Calculated properties

- the reaction MoO2Br2* + AlH2* → AlH2Br* + MoO2Br* on Mo(110): r2SCAN+rVV10//rev-vdW-DF2 (remark: this method puts whole depositions too far uphill) reaction energy (each species adsorbed separately) 0.17 eV
- the reaction H2* → 2 H* on Ru(0001) precovered with 1.9 acac per nm², 1.59 nm² cell, acac: acetylacetonate: r2SCAN+rVV10//rev-vdW-DF2 (remark: not checked against measurements; an adsorbed state may be short-lived) reaction energy (each species adsorbed separately) -0.77 eV
- amorphous Al2O3 with 7.2 OH per nm², reaction [C2H5O]* + MoF6 → F* + [C2H5O]MoF5 at a full inhibitor layer of ethanol (bound by EtOH + OH* → C2H5O* + H2O; 5.4 per nm²), 1.11 nm² cell: HSE06-D3(BJ)//r2SCAN+rVV10 (remark: not checked against measurements; one patch of a glass that a learned potential made; the slab has a lower form) reaction energy (from the separated reactants to the adsorbed products) -1.62 eV, reaction energy (from the separated reactants to the separated products) -0.84 eV
- reaction Ir(MeCp)* → Ir(cyclo[C(CH2)CHCHCHCH])* + H* on Ir(111): r2SCAN+rVV10//rev-vdW-DF2 (remark: this method puts whole depositions too far uphill) reaction energy (each species adsorbed separately) 0.01 eV
- PF* → F* + P* on Ni/Si-terminated NiSi(111): r2SCAN+rVV10//rev-vdW-DF2 (remark: not checked against measurements) reaction energy (each species adsorbed separately) -1.90 eV
- bare W(110), reaction HfCl4 → HfCl3* + Cl* at a full inhibitor layer of methanesulfonic acid (bound by MeSO3H → CH3SO3* + ½ H2; 6.1 per nm²), less one molecule per cell,, 1.48 nm² cell: r2SCAN+rVV10 (remark: not checked against measurements; the inhibitors move aside, over an unknown barrier) reaction energy (from the separated reactants to the adsorbed products) -1.42 eV
- decomposition of adsorbed SiH2I to adsorbed SiHI and adsorbed H on the silicon-terminated (10-11) face of hexagonal MoSi2: rev-vdW-DF2 (remark: not checked against measurements; the surface itself rearranges) reaction energy (each species adsorbed separately) -0.55 eV
- H-elimination step cyclo[CCH(O)CH2CH2CCHCH2CH2]* → cyclo[CCH(O)CH2CH2CCHCH2CH]* + H* on an Rh(211) slab: r2SCAN+rVV10//rev-vdW-DF2 (remark: not checked against measurements; the slab's lower magnetic state isn't used) reaction energy (each species adsorbed separately) -0.56 eV